First-principles data

MnPtO4 in I41md; r²SCAN+U; largest atomic moment 2.54 μB; magnetisation 0.00 T; lead of parallel spins over the best other order -18.1 meV per magnetic atom
Na$_{4}$Mn$_{3}$O$_{8}$ in No. 22; r²SCAN+U; largest atomic moment 2.72 μB; magnetisation 0.68 T; lead of parallel spins over the best other order 1 meV per magnetic atom